First-principles data

GGA-PBEsol gives epsilon-iron monosilicide (+0.8% uniaxial strain along [111]) an E_strain of 0.817 meV atom⁻¹ and a σ (uniaxial, tension positive) of 3.142 GPa.
GFN1-xTB (tight binding) gives Pb3Se2Te (space group P-3m1) (+1.5% biaxial strain in the (0001) plane) an E_strain of 3.128 meV atom⁻¹ and a mean in-plane stress (negative in compression) of 1.234 GPa.